Simulation summary

With r2SCAN meta-GGA, we obtain for a W(110)/a-SiO₂/W(110) stack with 1.8 additional O atoms per nm² (the stack's interface 1) (remark: one small model of the interface; the same calculation in HSE06 failed its lab check) a ΦBn = EC(oxide) − EF(metal) of 2.51 eV.